At the LAK on r2SCAN geometries level, a Ga atom (bonded to 4 O; 2.80 Å from the defect) at an O vacancy holding one H (charge -1; as H on metal; the missing O was bonded to 2 Ga and 2 Zn; nearest metals Ga at 1.8 Å, Zn at 2.5 Å, Ga at 2.9 Å, In at 3.3 Å and Zn at 3.5 Å) in low-density a-InGaZnO4 (ρ = 5.24 g/cm³) (remark: such values missed their lab check; a learned potential made the glass; it may ionize in a larger cell; metals trap two of the electrons, and in HSE06 such forms are almost never as stable as charge +1; includes a lasting rearrangement of the glass) shows a quadrupole coupling C_Q of ⁷¹Ga of 30.4 MHz.